DFT results

According to GGA-PBEsol, amorphous W36Si24C40 (melt-quenched) (remark: some light atoms bonded to each other; a learned potential made the glass) has a closest Si···Si contact of 2.30 angstrom, a d_min(Si–W) of 2.39 angstrom, a d_min(Si–C) of 1.79 angstrom, a closest W···W contact of 2.63 angstrom, a d_min(W–C) of 1.92 angstrom and a closest C···C contact of 1.34 angstrom.

At the GGA-PBEsol level, random vacancies on the Si sublattice of titanium monosilicide (TiSi) (Pnma) (3.1 per 100 lattice sites, or 6% of the Si sites, begun with parallel moments) (remark: relaxed without spin) shows a d_min(Si–Si) of 2.36 angstrom, a minimum Si–Ti nearest-neighbor distance of 2.50 angstrom and a d_min(Ti–Ti) of 3.07 angstrom.